Relaxed structures from a DFT study of the reaction Al(CH3)3(g) → Al(CH3)2* + CH3* (dissociative adsorption; the two halves go to the two atoms of one dimer) at whichever two nearby dimer atoms give the lowest path (bare Ge and bare Ge) on clean Ge(001)-2×1

They can include metastable forms and reference structures, such as a clean host or a free molecule. Learned potentials proposed many of the starting structures, and made any amorphous part.

A slab (AlC3Ge112H41), relaxed in r2SCAN+rVV10 with the first 64 atoms held:
157
Lattice="16.001 0 0 0 16.001 0 0 0 27.5" pbc="T T F"
H 2 0.829 6
H 6 0.829 6
H 10.001 0.829 6
H 14.001 0.829 6
H 2 3.171 6
H 6 3.171 6
H 10.001 3.171 6
H 14.001 3.171 6
H 2 4.829 6
H 6 4.829 6
H 10.001 4.829 6
H 14.001 4.829 6
H 2 7.171 6
H 6 7.171 6
H 10.001 7.171 6
H 14.001 7.171 6
H 2 8.83 6
H 6 8.83 6
H 10.001 8.83 6
H 14.001 8.83 6
H 2 11.172 6
H 6 11.172 6
H 10.001 11.172 6
H 14.001 11.172 6
H 2 12.83 6
H 6 12.83 6
H 10.001 12.83 6
H 14.001 12.83 6
H 2 15.172 6
H 6 15.172 6
H 10.001 15.172 6
H 14.001 15.172 6
Ge 2 2 7
Ge 6 2 7
Ge 10.001 2 7
Ge 14.001 2 7
Ge 2 6 7
Ge 6 6 7
Ge 10.001 6 7
Ge 14.001 6 7
Ge 2 10.001 7
Ge 6 10.001 7
Ge 10.001 10.001 7
Ge 14.001 10.001 7
Ge 2 14.001 7
Ge 6 14.001 7
Ge 10.001 14.001 7
Ge 14.001 14.001 7
Ge 0 2 8.414
Ge 4 2 8.414
Ge 8.001 2 8.414
Ge 12.001 2 8.414
Ge 0 6 8.414
Ge 4 6 8.414
Ge 8.001 6 8.414
Ge 12.001 6 8.414
Ge 0 10.001 8.414
Ge 4 10.001 8.414
Ge 8.001 10.001 8.414
Ge 12.001 10.001 8.414
Ge 0 14.001 8.414
Ge 4 14.001 8.414
Ge 8.001 14.001 8.414
Ge 12.001 14.001 8.414
Ge 4.042 0.002 9.821
Ge 7.98 0 9.824
Ge 12.081 -0.001 9.827
Ge 15.993 0.003 9.823
Ge 4.007 4 9.82
Ge 7.933 4 9.825
Ge 12.02 4 9.833
Ge 15.942 4 9.824
Ge 4.042 7.999 9.823
Ge 7.979 8.002 9.826
Ge 12.077 8.003 9.83
Ge 15.991 7.998 9.823
Ge 3.999 12 9.821
Ge 7.93 12.001 9.818
Ge 12.038 11.999 9.823
Ge 15.948 12.001 9.823
Ge 10.04 0.012 11.13
Ge 1.97 4.001 11.148
Ge 9.964 4.002 11.147
Ge 10.036 7.994 11.138
Ge 9.978 11.997 11.113
Ge 2.017 8.01 11.159
Ge 1.965 11.999 11.156
Ge 2.019 15.992 11.161
Ge 6.014 0.006 11.312
Ge 5.964 4.001 11.324
Ge 13.981 4 11.34
Ge 6.015 7.995 11.317
Ge 14.046 8.006 11.344
Ge 5.962 12 11.315
Ge 13.989 12 11.341
Ge 14.047 15.994 11.343
Ge 2.001 2.004 12.535
Ge 10.007 1.998 12.542
Ge 1.999 5.999 12.532
Ge 10.005 6.005 12.542
Ge 2.013 10 12.539
Ge 10 10.01 12.513
Ge 2.018 13.999 12.536
Ge 10.012 13.994 12.492
Ge 5.978 2 12.78
Ge 14.034 1.997 12.802
Ge 5.977 6 12.783
Ge 14.033 6.001 12.803
Ge 5.926 9.993 12.765
Ge 14.064 10.009 12.818
Ge 5.929 14.009 12.757
Ge 14.065 13.992 12.818
Ge 8.041 10.03 14.045
Ge 8.054 13.957 14.01
Ge 3.909 1.865 14.136
Ge 11.932 1.878 14.126
Ge 8.065 2.137 14.116
Ge 8.066 5.854 14.117
Ge 3.905 6.138 14.135
Ge 11.931 6.12 14.124
Ge 11.928 9.848 14.105
Ge 3.863 9.945 14.115
Ge 3.868 14.054 14.112
Ge 11.927 14.155 14.099
Ge 0.114 2.125 14.154
Ge 0.116 5.876 14.153
Ge 0.148 10.172 14.187
Ge 0.151 13.83 14.182
Ge 8.983 0.028 14.913
Ge 3.025 4.001 14.924
Ge 11.018 3.998 14.917
Ge 1.029 8.015 14.911
Ge 8.989 7.956 14.927
Ge 11.129 12.002 14.929
Ge 1.029 15.986 14.906
Ge 3.297 12.001 15.337
Ge 8.654 12.001 15.397
Ge 11.377 0.003 15.733
Ge 8.621 3.994 15.73
Ge 3.409 8.036 15.709
Ge 11.384 7.994 15.734
Ge 3.409 15.965 15.704
Ge 0.639 4 15.763
Ge 0.73 12.003 15.863
H 5.546 11.961 16.38
C 4.567 12.002 16.894
H 6.653 14.71 17.152
H 4.451 11.121 17.524
H 4.482 12.917 17.48
Al 7.48 12.329 17.591
C 7.189 14.219 17.97
H 8.146 14.74 18.083
H 7.144 9.881 18.284
C 7.358 10.817 18.805
H 6.615 14.385 18.885
H 8.308 10.679 19.332
H 6.585 10.966 19.562

A slab (AlC3Ge112H41), relaxed in r2SCAN+rVV10 with the first 64 atoms held:
157
Lattice="16.001 0 0 0 16.001 0 0 0 27.5" pbc="T T F"
H 2 0.829 6
H 6 0.829 6
H 10.001 0.829 6
H 14.001 0.829 6
H 2 3.171 6
H 6 3.171 6
H 10.001 3.171 6
H 14.001 3.171 6
H 2 4.829 6
H 6 4.829 6
H 10.001 4.829 6
H 14.001 4.829 6
H 2 7.171 6
H 6 7.171 6
H 10.001 7.171 6
H 14.001 7.171 6
H 2 8.83 6
H 6 8.83 6
H 10.001 8.83 6
H 14.001 8.83 6
H 2 11.172 6
H 6 11.172 6
H 10.001 11.172 6
H 14.001 11.172 6
H 2 12.83 6
H 6 12.83 6
H 10.001 12.83 6
H 14.001 12.83 6
H 2 15.172 6
H 6 15.172 6
H 10.001 15.172 6
H 14.001 15.172 6
Ge 2 2 7
Ge 6 2 7
Ge 10.001 2 7
Ge 14.001 2 7
Ge 2 6 7
Ge 6 6 7
Ge 10.001 6 7
Ge 14.001 6 7
Ge 2 10.001 7
Ge 6 10.001 7
Ge 10.001 10.001 7
Ge 14.001 10.001 7
Ge 2 14.001 7
Ge 6 14.001 7
Ge 10.001 14.001 7
Ge 14.001 14.001 7
Ge 0 2 8.414
Ge 4 2 8.414
Ge 8.001 2 8.414
Ge 12.001 2 8.414
Ge 0 6 8.414
Ge 4 6 8.414
Ge 8.001 6 8.414
Ge 12.001 6 8.414
Ge 0 10.001 8.414
Ge 4 10.001 8.414
Ge 8.001 10.001 8.414
Ge 12.001 10.001 8.414
Ge 0 14.001 8.414
Ge 4 14.001 8.414
Ge 8.001 14.001 8.414
Ge 12.001 14.001 8.414
Ge 4.045 0.002 9.82
Ge 7.982 0 9.824
Ge 12.079 -0.001 9.828
Ge 15.991 0.003 9.823
Ge 4.008 4 9.82
Ge 7.933 4 9.824
Ge 12.019 4 9.833
Ge 15.941 4 9.823
Ge 4.044 7.998 9.821
Ge 7.981 8.002 9.825
Ge 12.076 8.002 9.829
Ge 15.989 7.998 9.823
Ge 4.001 12 9.821
Ge 7.933 12.001 9.819
Ge 12.036 12 9.824
Ge 15.947 12.001 9.822
Ge 10.04 0.009 11.134
Ge 1.969 3.998 11.146
Ge 9.964 4 11.148
Ge 10.036 7.997 11.138
Ge 9.979 11.999 11.118
Ge 2.017 8.009 11.155
Ge 1.965 12.001 11.154
Ge 2.019 15.993 11.156
Ge 6.016 0.006 11.312
Ge 5.965 4 11.324
Ge 13.979 3.999 11.339
Ge 6.016 7.994 11.314
Ge 14.043 8.007 11.344
Ge 5.965 12 11.315
Ge 13.988 12 11.341
Ge 14.044 15.992 11.344
Ge 2 2.002 12.533
Ge 10.005 1.996 12.544
Ge 2 5.997 12.528
Ge 10.005 6.006 12.54
Ge 2.014 10 12.533
Ge 10.004 10.011 12.513
Ge 2.017 14.001 12.534
Ge 10.013 13.994 12.501
Ge 5.982 1.999 12.78
Ge 14.028 1.996 12.802
Ge 5.982 6 12.782
Ge 14.028 6.001 12.802
Ge 5.931 9.991 12.76
Ge 14.058 10.01 12.82
Ge 5.932 14.01 12.758
Ge 14.059 13.99 12.821
Ge 8.044 10.03 14.04
Ge 8.053 13.957 14.02
Ge 3.91 1.865 14.132
Ge 11.929 1.874 14.13
Ge 8.067 2.134 14.12
Ge 0.113 5.874 14.147
Ge 8.069 5.854 14.119
Ge 3.907 6.136 14.13
Ge 11.927 6.121 14.126
Ge 11.924 9.849 14.112
Ge 3.865 9.943 14.105
Ge 3.868 14.06 14.107
Ge 11.923 14.152 14.109
Ge 0.111 2.123 14.15
Ge 0.147 10.171 14.18
Ge 0.15 13.83 14.18
Ge 8.984 0.026 14.923
Ge 3.024 4 14.92
Ge 11.016 3.997 14.915
Ge 1.028 8.013 14.903
Ge 8.988 7.957 14.928
Ge 11.124 12 14.946
Ge 1.03 15.986 14.906
Ge 3.303 12.002 15.325
Ge 8.645 11.997 15.403
Ge 11.377 0.002 15.742
Ge 8.62 3.994 15.733
Ge 3.409 8.036 15.7
Ge 11.381 7.993 15.741
Ge 3.412 15.967 15.702
Ge 0.637 4 15.757
Ge 0.737 12 15.854
H 5.56 11.958 16.337
C 4.592 12.001 16.87
H 6.682 14.649 17.345
H 4.48 11.121 17.501
H 4.518 12.918 17.455
Al 7.454 12.225 17.605
H 6.979 9.758 18.103
C 7.22 14.09 18.117
H 8.19 14.581 18.247
C 7.301 10.62 18.693
H 8.268 10.36 19.134
H 6.665 14.205 19.052
H 6.59 10.746 19.513

A slab (AlC3Ge112H41), relaxed in r2SCAN+rVV10 with the first 64 atoms held:
157
Lattice="16.001 0 0 0 16.001 0 0 0 27.5" pbc="T T F"
H 2 0.829 6
H 6 0.829 6
H 10.001 0.829 6
H 14.001 0.829 6
H 2 3.171 6
H 6 3.171 6
H 10.001 3.171 6
H 14.001 3.171 6
H 2 4.829 6
H 6 4.829 6
H 10.001 4.829 6
H 14.001 4.829 6
H 2 7.171 6
H 6 7.171 6
H 10.001 7.171 6
H 14.001 7.171 6
H 2 8.83 6
H 6 8.83 6
H 10.001 8.83 6
H 14.001 8.83 6
H 2 11.172 6
H 6 11.172 6
H 10.001 11.172 6
H 14.001 11.172 6
H 2 12.83 6
H 6 12.83 6
H 10.001 12.83 6
H 14.001 12.83 6
H 2 15.172 6
H 6 15.172 6
H 10.001 15.172 6
H 14.001 15.172 6
Ge 2 2 7
Ge 6 2 7
Ge 10.001 2 7
Ge 14.001 2 7
Ge 2 6 7
Ge 6 6 7
Ge 10.001 6 7
Ge 14.001 6 7
Ge 2 10.001 7
Ge 6 10.001 7
Ge 10.001 10.001 7
Ge 14.001 10.001 7
Ge 2 14.001 7
Ge 6 14.001 7
Ge 10.001 14.001 7
Ge 14.001 14.001 7
Ge 0 2 8.414
Ge 4 2 8.414
Ge 8.001 2 8.414
Ge 12.001 2 8.414
Ge 0 6 8.414
Ge 4 6 8.414
Ge 8.001 6 8.414
Ge 12.001 6 8.414
Ge 0 10.001 8.414
Ge 4 10.001 8.414
Ge 8.001 10.001 8.414
Ge 12.001 10.001 8.414
Ge 0 14.001 8.414
Ge 4 14.001 8.414
Ge 8.001 14.001 8.414
Ge 12.001 14.001 8.414
Ge 4.062 -0.001 9.824
Ge 7.983 0.004 9.82
Ge 12.054 0 9.827
Ge 15.983 0.001 9.828
Ge 4.017 3.997 9.822
Ge 7.942 4.002 9.823
Ge 12.019 3.999 9.817
Ge 15.947 4 9.817
Ge 4.058 8 9.821
Ge 7.972 8.001 9.816
Ge 12.048 8.001 9.818
Ge 15.984 8.003 9.824
Ge 4.02 12.002 9.826
Ge 7.964 11.992 9.843
Ge 12.017 11.998 9.833
Ge 15.944 12.004 9.821
Ge 1.972 3.997 11.142
Ge 9.982 3.984 11.137
Ge 2.027 8.002 11.145
Ge 10.014 8.004 11.132
Ge 1.972 12.004 11.144
Ge 2.032 15.998 11.145
Ge 10.017 15.981 11.144
Ge 10 11.989 11.197
Ge 14.023 0 11.332
Ge 5.971 3.994 11.327
Ge 13.98 3.997 11.312
Ge 6.02 7.999 11.328
Ge 14.014 8.019 11.317
Ge 5.979 12.006 11.327
Ge 13.982 12.029 11.326
Ge 6.03 15.997 11.328
Ge 2.001 1.999 12.534
Ge 9.994 1.988 12.529
Ge 1.995 5.998 12.528
Ge 9.931 5.999 12.491
Ge 1.997 10.002 12.533
Ge 2.002 14 12.538
Ge 9.96 9.953 12.582
Ge 10.032 14.005 12.557
Ge 6.003 1.994 12.79
Ge 14.005 2.011 12.783
Ge 5.992 5.99 12.781
Ge 14.03 6.008 12.753
Ge 5.987 10.009 12.78
Ge 14.013 10.02 12.774
Ge 6.016 14 12.797
Ge 13.976 14.018 12.814
Ge 3.916 1.872 14.128
Ge 11.918 1.875 14.118
Ge 0.087 2.131 14.126
Ge 8.091 2.104 14.132
Ge 0.09 5.874 14.129
Ge 8.084 5.887 14.092
Ge 11.92 6.038 14.05
Ge 3.908 6.13 14.119
Ge 3.908 9.881 14.123
Ge 0.085 10.147 14.131
Ge 8.058 10.062 14.123
Ge 11.942 10.189 14.129
Ge 0.079 13.877 14.124
Ge 8.107 13.889 14.141
Ge 3.922 14.134 14.13
Ge 11.88 14.097 14.141
Ge 0.987 0.001 14.913
Ge 3.013 4.001 14.912
Ge 10.927 3.97 14.899
Ge 0.978 8.012 14.91
Ge 3.013 12.011 14.919
Ge 9.041 15.998 14.944
Ge 11.052 8.106 14.999
Ge 8.55 7.972 15.296
Ge 11.422 12.118 15.508
Ge 8.599 11.964 15.578
Ge 3.378 0.004 15.742
Ge 11.432 0.007 15.731
Ge 0.62 4 15.742
Ge 8.557 4.014 15.717
Ge 3.37 8.005 15.729
Ge 0.616 12.015 15.747
H 6.924 7.683 17.191
C 7.992 7.906 17.177
Al 10.082 12.009 17.64
H 8.529 7.122 17.709
H 8.168 8.867 17.655
H 10.524 9.456 17.899
H 9.529 14.522 17.926
C 10.36 10.305 18.567
C 9.912 13.725 18.566
H 10.874 14.062 18.963
H 9.533 10.049 19.235
H 11.257 10.403 19.187
H 9.224 13.62 19.411

A slab (AlC3Ge112H41), relaxed in r2SCAN+rVV10 with the first 64 atoms held:
157
Lattice="16.001 0 0 0 16.001 0 0 0 27.5" pbc="T T F"
H 2 0.829 6
H 6 0.829 6
H 10.001 0.829 6
H 14.001 0.829 6
H 2 3.171 6
H 6 3.171 6
H 10.001 3.171 6
H 14.001 3.171 6
H 2 4.829 6
H 6 4.829 6
H 10.001 4.829 6
H 14.001 4.829 6
H 2 7.171 6
H 6 7.171 6
H 10.001 7.171 6
H 14.001 7.171 6
H 2 8.83 6
H 6 8.83 6
H 10.001 8.83 6
H 14.001 8.83 6
H 2 11.172 6
H 6 11.172 6
H 10.001 11.172 6
H 14.001 11.172 6
H 2 12.83 6
H 6 12.83 6
H 10.001 12.83 6
H 14.001 12.83 6
H 2 15.172 6
H 6 15.172 6
H 10.001 15.172 6
H 14.001 15.172 6
Ge 2 2 7
Ge 6 2 7
Ge 10.001 2 7
Ge 14.001 2 7
Ge 2 6 7
Ge 6 6 7
Ge 10.001 6 7
Ge 14.001 6 7
Ge 2 10.001 7
Ge 6 10.001 7
Ge 10.001 10.001 7
Ge 14.001 10.001 7
Ge 2 14.001 7
Ge 6 14.001 7
Ge 10.001 14.001 7
Ge 14.001 14.001 7
Ge 0 2 8.414
Ge 4 2 8.414
Ge 8.001 2 8.414
Ge 12.001 2 8.414
Ge 0 6 8.414
Ge 4 6 8.414
Ge 8.001 6 8.414
Ge 12.001 6 8.414
Ge 0 10.001 8.414
Ge 4 10.001 8.414
Ge 8.001 10.001 8.414
Ge 12.001 10.001 8.414
Ge 0 14.001 8.414
Ge 4 14.001 8.414
Ge 8.001 14.001 8.414
Ge 12.001 14.001 8.414
Ge 4.062 -0.001 9.824
Ge 7.982 0.004 9.82
Ge 12.054 0 9.827
Ge 15.983 0.001 9.828
Ge 4.017 3.998 9.822
Ge 7.941 4.002 9.823
Ge 12.019 3.999 9.817
Ge 15.947 4 9.817
Ge 4.058 8 9.821
Ge 7.972 8.001 9.816
Ge 12.048 8.001 9.818
Ge 15.984 8.003 9.824
Ge 4.02 12.002 9.826
Ge 7.964 11.992 9.843
Ge 12.018 11.998 9.833
Ge 15.944 12.004 9.821
Ge 1.972 3.997 11.142
Ge 9.982 3.983 11.137
Ge 2.027 8.002 11.145
Ge 10.014 8.003 11.132
Ge 1.972 12.004 11.144
Ge 2.031 15.999 11.145
Ge 10.017 15.98 11.144
Ge 10 11.988 11.197
Ge 14.023 0 11.333
Ge 5.971 3.994 11.327
Ge 13.98 3.997 11.312
Ge 6.02 7.999 11.328
Ge 14.014 8.019 11.318
Ge 5.979 12.006 11.327
Ge 13.982 12.03 11.326
Ge 6.03 15.997 11.328
Ge 2.001 1.999 12.534
Ge 9.994 1.987 12.529
Ge 1.995 5.998 12.528
Ge 9.932 5.998 12.489
Ge 1.996 10.002 12.534
Ge 2.002 14.001 12.539
Ge 9.96 9.952 12.583
Ge 10.032 14.004 12.557
Ge 6.003 1.994 12.79
Ge 14.005 2.011 12.783
Ge 5.991 5.99 12.781
Ge 14.03 6.009 12.753
Ge 5.987 10.009 12.779
Ge 14.013 10.021 12.775
Ge 6.015 14.001 12.796
Ge 13.976 14.019 12.814
Ge 11.919 6.04 14.049
Ge 3.916 1.872 14.128
Ge 11.918 1.877 14.118
Ge 0.087 2.131 14.126
Ge 8.091 2.105 14.132
Ge 0.089 5.874 14.13
Ge 8.084 5.887 14.091
Ge 3.907 6.13 14.119
Ge 3.908 9.881 14.123
Ge 0.085 10.147 14.131
Ge 8.057 10.063 14.124
Ge 11.943 10.193 14.13
Ge 0.079 13.877 14.124
Ge 8.106 13.891 14.14
Ge 3.922 14.135 14.13
Ge 11.88 14.098 14.142
Ge 0.987 0.001 14.914
Ge 9.04 -0.002 14.944
Ge 3.013 4.001 14.913
Ge 10.927 3.973 14.898
Ge 0.978 8.012 14.91
Ge 3.014 12.011 14.918
Ge 11.051 8.109 14.997
Ge 8.549 7.972 15.295
Ge 11.423 12.12 15.51
Ge 8.593 11.966 15.579
Ge 3.378 0.004 15.742
Ge 11.431 0.009 15.731
Ge 0.62 4 15.743
Ge 8.557 4.015 15.716
Ge 3.369 8.005 15.729
Ge 0.618 12.015 15.748
H 6.932 7.632 17.191
C 7.989 7.901 17.177
H 8.124 8.873 17.645
Al 10.079 12.002 17.639
H 8.557 7.146 17.718
H 10.49 9.444 17.875
H 9.576 14.525 17.923
C 10.348 10.29 18.552
C 9.912 13.714 18.572
H 10.864 14.025 19.01
H 9.526 10.041 19.227
H 11.254 10.37 19.161
H 9.187 13.621 19.386

A slab (AlC3Ge112H41), relaxed in r2SCAN+rVV10 with the first 64 atoms held:
157
Lattice="16.001 0 0 0 16.001 0 0 0 27.5" pbc="T T F"
H 2 0.829 6
H 6 0.829 6
H 10.001 0.829 6
H 14.001 0.829 6
H 2 3.171 6
H 6 3.171 6
H 10.001 3.171 6
H 14.001 3.171 6
H 2 4.829 6
H 6 4.829 6
H 10.001 4.829 6
H 14.001 4.829 6
H 2 7.171 6
H 6 7.171 6
H 10.001 7.171 6
H 14.001 7.171 6
H 2 8.83 6
H 6 8.83 6
H 10.001 8.83 6
H 14.001 8.83 6
H 2 11.172 6
H 6 11.172 6
H 10.001 11.172 6
H 14.001 11.172 6
H 2 12.83 6
H 6 12.83 6
H 10.001 12.83 6
H 14.001 12.83 6
H 2 15.172 6
H 6 15.172 6
H 10.001 15.172 6
H 14.001 15.172 6
Ge 2 2 7
Ge 6 2 7
Ge 10.001 2 7
Ge 14.001 2 7
Ge 2 6 7
Ge 6 6 7
Ge 10.001 6 7
Ge 14.001 6 7
Ge 2 10.001 7
Ge 6 10.001 7
Ge 10.001 10.001 7
Ge 14.001 10.001 7
Ge 2 14.001 7
Ge 6 14.001 7
Ge 10.001 14.001 7
Ge 14.001 14.001 7
Ge 0 2 8.414
Ge 4 2 8.414
Ge 8.001 2 8.414
Ge 12.001 2 8.414
Ge 0 6 8.414
Ge 4 6 8.414
Ge 8.001 6 8.414
Ge 12.001 6 8.414
Ge 0 10.001 8.414
Ge 4 10.001 8.414
Ge 8.001 10.001 8.414
Ge 12.001 10.001 8.414
Ge 0 14.001 8.414
Ge 4 14.001 8.414
Ge 8.001 14.001 8.414
Ge 12.001 14.001 8.414
Ge 4.062 0 9.824
Ge 7.988 0.002 9.821
Ge 12.059 0 9.828
Ge 15.983 0 9.826
Ge 4.014 4 9.827
Ge 7.939 4 9.823
Ge 12.012 4 9.827
Ge 15.937 4 9.824
Ge 4.061 8.001 9.821
Ge 7.988 7.998 9.82
Ge 12.06 8 9.825
Ge 15.981 7.999 9.822
Ge 4.012 12.001 9.823
Ge 7.951 12.001 9.822
Ge 12.019 11.998 9.825
Ge 15.933 12.002 9.823
Ge 1.967 3.997 11.146
Ge 2.026 7.995 11.136
Ge 10.025 8.003 11.146
Ge 1.964 11.999 11.14
Ge 2.03 15.999 11.143
Ge 10.022 15.995 11.146
Ge 9.967 3.999 11.151
Ge 9.976 12.001 11.153
Ge 6.033 0.004 11.326
Ge 5.974 4.002 11.331
Ge 13.971 3.999 11.331
Ge 6.032 8 11.322
Ge 14.028 8.005 11.332
Ge 5.979 12.004 11.314
Ge 13.972 12.002 11.337
Ge 14.028 15.995 11.334
Ge 2 1.996 12.536
Ge 10.003 1.995 12.534
Ge 2.001 6 12.532
Ge 10.003 6.003 12.535
Ge 1.997 9.992 12.519
Ge 10.061 9.994 12.526
Ge 1.998 13.998 12.531
Ge 10.04 14.002 12.525
Ge 6.004 2 12.793
Ge 14.001 1.998 12.791
Ge 6.004 6.006 12.79
Ge 14.004 6.001 12.79
Ge 5.997 10.008 12.771
Ge 13.989 9.998 12.799
Ge 5.991 13.999 12.78
Ge 13.984 14.003 12.805
Ge 3.916 1.871 14.128
Ge 11.914 1.87 14.13
Ge 0.087 2.127 14.133
Ge 8.09 2.147 14.132
Ge 0.091 5.874 14.131
Ge 8.09 5.881 14.13
Ge 3.917 6.136 14.124
Ge 11.919 6.134 14.129
Ge 3.904 9.874 14.1
Ge 11.898 9.918 14.132
Ge 0.087 10.132 14.12
Ge 8.108 10.096 14.078
Ge 0.084 13.869 14.126
Ge 8.103 13.963 14.082
Ge 3.908 14.133 14.124
Ge 11.885 14.081 14.126
Ge 9.037 0.048 14.938
Ge 3.021 4.004 14.909
Ge 11.019 4.004 14.913
Ge 0.992 8.006 14.913
Ge 9.028 7.992 14.921
Ge 3.014 11.999 14.917
Ge 0.989 15.996 14.915
Ge 11.359 11.999 15.327
Ge 8.857 12.075 15.468
Ge 3.382 0 15.742
Ge 0.636 4.002 15.741
Ge 8.626 4.013 15.74
Ge 3.387 8.013 15.73
Ge 11.414 8.019 15.726
Ge 0.619 11.998 15.744
Ge 11.417 15.984 15.728
H 5.319 12.154 16.498
Al 7.479 10.914 17.11
H 13.135 11.991 17.147
H 4.935 10.551 17.176
C 12.044 11.996 17.173
C 5.596 11.419 17.26
H 11.694 11.106 17.696
H 11.703 12.888 17.698
H 9.338 9.307 17.953
H 7.735 8.61 18.226
C 8.307 9.542 18.226
H 5.41 11.874 18.239
H 8.319 9.896 19.264
